PBEsol+DMFT run on Mg2CoAs2O8 (P-1, #2) finished: max. long-lived d moment (PM state) = 2.887 μ_B, largest instantaneous d-electron local moment = 2.913 μ_B
HSEsol run on Ta2CrS6 (C2/m, #12) finished: maximum atom-resolved spin moment = 2.819 μ_B
WC run on Cs2CaSe2 (C2/c, #15), substitutional As impurity at the Se site, 1 in every 12 substituted finished: calculated electronic gap between occupied and empty levels = 0.340 eV
r²SCAN run on Pt4Ag (I4/m, #87) finished: mean atomic volume = 15.6 Å³/atom